{"formula": "Ga2PAs", "sg": "R-3m", "case": "(11-20) slab, 9.8 Å thick film", "xc": "r²SCAN", "electron affinity [eV]": 4.19}
{"formula": "KHSeO3", "sg": "P-1", "case": "(110) surface, 10.0 Å film", "xc": "TASK", "electron affinity [eV]": 0.94}
{"formula": "BeZnTe2", "sg": "I-42d", "case": "(1 1 0) slab, 4.1 Å thick film", "xc": "HSE06", "electron affinity [eV]": 2.62}
{"formula": "Cu2HgGeSe2Te2", "sg": "Fmm2", "case": "(1 1 0) slab, 11.9 Å thick film", "xc": "r²SCAN", "electron affinity [eV]": 4.76}
{"formula": "BiIn3Se6", "sg": "P21/m", "case": "(010) surface, 8.3 Å film", "xc": "LDA", "electron affinity [eV]": 4.44}
{"formula": "BaCaZnAs2", "sg": "Cmc2_1", "case": "(1 1 0) slab, 16.7 Å thick film", "xc": "HSE06", "electron affinity [eV]": 1.67}
{"formula": "CuInS2", "sg": "Pnma", "case": "(1 0 0) slab, 12.8 Å thick film", "experiment": "CuInS2 (chalcopyrite, I-42d): electron affinity 4.04 eV", "xc": "SOGGA", "electron affinity [eV]": 4.84}
{"formula": "CdInSbSe", "sg": "R3m", "case": "(11-20) slab, 13.4 Å thick film", "xc": "LDA", "electron affinity [eV]": 4.53}
{"formula": "chalcopyrite GaAlAs2", "sg": "I-42d", "case": "(110) surface, 18.0 Å film", "xc": "mBEEF", "electron affinity [eV]": 4.21}
{"formula": "Ge2Si3", "sg": "C2/c", "case": "(0 0 1) slab, 15.5 Å thick hydrogen-passivated film", "xc": "r²SCAN", "electron affinity [eV]": 3.59}
{"formula": "ZrTi2GeO8", "sg": "Cmm2", "case": "(0 1 0) slab, 9.9 Å thick film", "xc": "HISS", "electron affinity [eV]": 5.32}
{"formula": "CuAsSe2", "case": "slab model of the (100) surface, roughly 8 angstroms thick, using the ordered phase's crystallographic axes", "xc": "r²SCAN", "electron affinity [eV]": 4.56}
{"formula": "Ge2PtS2Te2", "case": "neutral Ge-on-Pt antisite defect in a sheet, supercell size: 35 atoms", "xc": "HSE06", "electron affinity [eV]": 5.03}
{"formula": "CuHg2BS4", "sg": "I-4", "case": "(1 0 0) slab, 10.9 Å thick film", "xc": "r2SCAN+rVV10", "electron affinity [eV]": 5.11}
{"formula": "SrWO4", "sg": "Cmc2_1", "case": "(0 1 0) slab, 14.5 Å thick film", "xc": "HSE06", "electron affinity [eV]": 3.98}
{"formula": "ZrPt2S2Se4", "sg": "Cm", "case": "nanosheet, 4L", "xc": "LDA", "remark": "doubtful", "electron affinity [eV]": 5.14}
{"formula": "Al2SiS", "sg": "I-42d", "case": "(110) surface, 7.8 Å film", "xc": "r²SCAN", "electron affinity [eV]": 4.25}
{"formula": "Ag2Ga2SSe3", "sg": "C2", "case": "(100) surface, 5.4 Å film", "xc": "rev-vdW-DF2", "electron affinity [eV]": 4.46}
{"formula": "CsBeF3", "sg": "P2_12_12_1", "case": "(0 0 1) slab, 6.5 Å thick film", "xc": "LDA", "electron affinity [eV]": 1.02}
{"formula": "MgCuInTe3", "sg": "Cm", "case": "(010) surface, 4.4 Å film", "xc": "r²SCAN", "electron affinity [eV]": 3.54}
{"formula": "4H-AgI", "sg": "P6_3mc", "case": "nanosheet, 1-layer", "xc": "r2SCAN+D3(BJ)", "electron affinity [eV]": 3.48}
{"formula": "CrSeBr", "case": "Sb replacing Se in a sheet, 1/12 substitution", "xc": "r2SCAN+rVV10", "remark": "doubtful", "electron affinity [eV]": 5.70}
{"formula": "AgAlTe2", "sg": "Pmn2_1", "case": "(1 1 0) slab, 7.9 Å thick film", "xc": "r²SCAN", "electron affinity [eV]": 4.02}
{"formula": "InGaPAs", "sg": "Pmm2", "case": "(0 1 0) slab, 10.2 Å thick film", "xc": "PBEsol", "electron affinity [eV]": 4.23}